Simulation summary

We ran r2SCAN on the (120) surface of CoScO3 [Pnma] (no spin) (remark: may be polar) and found that its surface energy is 2.07 J m-2.

We ran r2SCAN on a CaAl3SiN5(10-1) slab [P21] and found that its surface energy is 1.74 J m-2.

When a Th2ZrO6(01-12) slab [P-3m1] is calculated with r2SCAN, the surface energy is 1.02 J m-2.

When a Sr4GeTe2(20-1) slab [Cc] is calculated with r2SCAN+rVV10 (remark: may be polar), the surface energy is 0.70 J m-2.

We ran r2SCAN on a Ti2MoSi(210) slab [F-43m] and found that its surface energy is 1.94 J m-2.

We ran r2SCAN on a CdSb2O6(10-12) slab [P321] (remark: may be polar) and found that its surface energy is 1.33 J m-2.

When a LiCu5Mg3Zn4Al4Se16(100) slab [P1] is calculated with r2SCAN (remark: may be polar), the surface energy is 0.47 J m-2.

We ran r2SCAN on a RbCuZrS3(201) slab [Pnma] and found that its surface energy is 0.48 J m-2.

We ran r2SCAN on a La2Ti3O9(110) slab [I23] and found that its surface energy is 1.23 J m-2.

When a Ti2MoN3(01-13) slab [P-3m1] is calculated with r2SCAN (remark: perhaps lowered by a distortion), the surface energy is 1.43 J m-2.

When a (22-1) slab of SbO(PO4) [C2/c] is calculated with r2SCAN (remark: may be polar), the surface energy is 1.31 J m-2.

We ran r2SCAN on a CoGe2(312) slab [I4/mcm] and found that its surface energy is 1.09 J m-2.

We ran PBEsol on the (100) surface of PdSn2 [Fm-3m] and found that its surface energy is 0.83 J m-2.

We ran PBEsol on a HfTiC(10-11) slab [P63/mmc] and found that its surface energy is 2.30 J m-2.

When the (110) surface of Co3Ir3Al2 [P4/mmm] is calculated with r2SCAN, the surface energy is 2.32 J m-2.

When a Nd2CuGa3(110) slab [Imm2] is calculated with r2SCAN, the surface energy is 1.15 J m-2.